Calculated properties

* titanium iridium oxide (TiIrO$_4$) [Cmmm], (010) surface plane, 9.7 Å thick film: r²SCAN E$_{vac}$ − E$_F$ 5.95 eV